DFT results

amorphous indium-zinc oxide (1:2 In:Zn), O atom (bonded to 3 In and 1 Zn; 3.06 Å from the defect) at interstitial H (charge +1; as a hydroxyl; nearest metals Zn at 2.4 Å, Zn at 2.5 Å, Zn at 2.6 Å, Zn at 2.7 Å and In at 2.7 Å) by r²SCAN (remark: such values missed their lab check; a learned potential made the glass) -> nuclear quadrupole coupling constant C_Q of ¹⁷O -1.30 MHz, quadrupolar asymmetry 0.70
amorphous InGaZnO4 cooled from the melt at 3 K/ps, O atom (bonded to 2 In, 1 Ga and 1 Zn at 1.88 to 2.25 Å), melt-quench model no. 6, without defects by r²SCAN (remark: such values missed their lab check; a learned potential made the glass) -> nuclear quadrupole coupling constant C_Q of ¹⁷O -2.45 MHz, quadrupolar asymmetry 0.80
amorphous indium-gallium oxide (1:1 In:Ga), O atom (bonded to 2 In and 1 Ga; 1.76 Å from the defect) at an O vacancy holding two H (charge +2; as one H on metal and a hydroxyl; the missing O was bonded to 3 In and 1 Ga; nearest metals In at 2.0 Å, In at 2.2 Å, Ga at 2.4 Å, In at 2.8 Å and In at 3.8 Å) by LAK on r2SCAN geometries (remark: such values missed their lab check; a learned potential made the glass) -> nuclear quadrupole coupling constant C_Q of ¹⁷O 4.48 MHz
amorphous In-Ga-Zn oxide (In:Ga:Zn = 3:2:1), O atom (neighbours Ga at 1.85 Å (which has 4 O), Zn at 1.94 Å (4 O), In at 2.24 Å (5 O); 2.51 Å from the defect) at an O vacancy with one H 2.8 Å away (charge -1; as H on metal; the missing O was bonded to 4 In; the metals nearest to the vacant site are In at 1.7 Å, In at 2.0 Å, In at 2.2 Å, In at 2.4 Å and Ga at 3.4 Å) by LAK on r2SCAN geometries (remark: such values missed their lab check; a learned potential made the glass; it may ionize in a larger cell; metals trap two of the electrons, and in HSE06 such forms are almost never as stable as charge +1) -> nuclear quadrupole coupling constant C_Q of ¹⁷O 5.44 MHz, quadrupolar asymmetry 0.58
amorphous indium-gallium oxide (1:5 In:Ga), O atom (bonded to 1 In and 2 Ga; 2.76 Å from the defect) at an O vacancy holding one H (charge +1; as H on metal; the missing O was bonded to 1 In and 2 Ga; nearest metals Ga at 1.6 Å, In at 2.3 Å, Ga at 2.7 Å, Ga at 2.9 Å and Ga at 3.2 Å) by LAK on r2SCAN geometries (remark: such values missed their lab check; a learned potential made the glass; includes a lasting rearrangement of the glass) -> nuclear quadrupole coupling constant C_Q of ¹⁷O -4.59 MHz
amorphous indium-gallium oxide (2:1 In:Ga), O atom (bonded to 1 In and 2 Ga; 3.97 Å from the defect) at interstitial H (charge -1; as a hydroxyl; nearest metals In at 2.4 Å, In at 2.5 Å, In at 2.5 Å, In at 2.6 Å and Ga at 3.0 Å) by HSE06 on r2SCAN geometries (remark: such values missed their lab check; a learned potential made the glass; metals trap two of the electrons, and in HSE06 such forms are almost never as stable as charge +1; includes a lasting rearrangement of the glass) -> nuclear quadrupole coupling constant C_Q of ¹⁷O 4.11 MHz
amorphous indium-zinc oxide (5:1 In:Zn), O atom (bonded to 4 In at 2.11 to 2.49 Å) (the lower in coupling of 2 such), melt-quench model no. 5, without defects by HSE06 on r2SCAN geometries (remark: such values missed their lab check; a learned potential made the glass; the sign means little, as η is near 1) -> nuclear quadrupole coupling constant C_Q of ¹⁷O -2.80 MHz
amorphous Ga-Zn oxide (Ga:Zn = 1:1), O atom (neighbours Ga at 1.81 Å (which has 4 O), Zn at 1.87 Å (3 O), Zn at 1.93 Å (4 O); 3.08 Å from the defect) at an O vacancy (charge +2; the missing O was bonded to 3 Ga; nearest metals Ga at 1.8 Å, Ga at 2.2 Å, Ga at 2.5 Å, Zn at 2.9 Å and Zn at 3.8 Å) by LAK on r2SCAN geometries (remark: such values missed their lab check; a learned potential made the glass; includes a lasting rearrangement of the glass) -> nuclear quadrupole coupling constant C_Q of ¹⁷O 4.88 MHz, quadrupolar asymmetry 0.67
amorphous In-Ga-Zn oxide (In:Ga:Zn = 2:1:3), O atom (bonded to 3 In at 2.05 to 2.14 Å), defect-free, quenched sample 7 by HSE06 on r2SCAN geometries (remark: such values missed their lab check; a learned potential made the glass) -> nuclear quadrupole coupling constant C_Q of ¹⁷O 3.63 MHz
amorphous 3:1:1 indium-gallium-zinc oxide, O atom (bonded to 2 In and 1 Ga at 1.83 to 2.20 Å), melt-quench model no. 7, without defects by r²SCAN (remark: such values missed their lab check; a learned potential made the glass) -> nuclear quadrupole coupling constant C_Q of ¹⁷O 5.33 MHz, quadrupolar asymmetry 0.19